Within vdW-DF2, BaLi$_{2}$SiTe$_{3}$Se (space group Cm) is found to have a V/N of 32.6 Å^3/atom.
In$_{6}$N$_{2}$AsPSb$_{2}$ (space group Cm) was studied in LDA, where its N(E) within ~0.4 eV of E$_{F}$ equals 0.186 states/eV per atom.
In experiments on unstrained HfS2 (C6), the band gap is 1.96 eV (indirect). Within BEEF-vdW, HfS2 (space group I4/m) (on the lattice of TiS2) is found to have a calculated electronic band gap of 0.56 eV.
Within r²SCAN0, Sn$_{2}$S$_{3}$Se (space group Pm) is found to have a calculated smallest valence-to-conduction band gap at the same k-point of 2.828 eV.